2×1-reconstructed Si<sub>0.5</sub>Ge<sub>0.5</sub>(100) with one H on each dimer atom, modified by adding O at 1.6 per nm², recoil ejection of SiHO from the surface, SiHO with its shared ligands kicked outward normal to the surface, its Si bonded to 2 surface Ge atoms and its O atoms making 1 bonds to surface Si, Si 1.36 Å under the uppermost atom, 1.22 nm², 0 K
functional: DFT (r2SCAN)
remark: Bader's method divides the host's own bonds unreliably
q(Si) of the kicked atom (Bader partitioning, before recoil): 1.71 e
average net atomic charge (Bader) per Ge atom bonded to it before the recoil is applied: 0.00 e
average net atomic charge (Bader) per Si atom bonded to it before the recoil is applied: 1.84 e